First-principles data

PBEsol predicts that ZrFeAuIn in P4mm (remark: doubtful: it includes the strain energy of another functional's geometry) has a ΔHf of -0.21 eV per atom. BLYP+D3(BJ) predicts that silver thiophosphate in #121 has a ΔHf of -0.26 eV per atom.